First-principles data

r2SCAN+rVV10 gives a surface O atom (bonded to 2 Hf, and to S of the adsorbate; accepting an H bond from O; 0.5 Å below the adsorbate-free surface's top heavy atom) beside reacted SF4 (split into F3S (on O) and F (on Hf)) on hydroxylated monoclinic HfO2(-111), with 2.3 terminal OH and 2.3 bridging OH per nm² (coverage 0.76 per nm²) (remark: other products may be lower) a shortest bond length O-Hf of 2.18 Å, a longest bond length O-Hf of 2.31 Å, a bond length O-S (to the adsorbate) of 1.73 Å and a hydrogen-bond length from H to its acceptor (accepted from O) of 1.80 Å.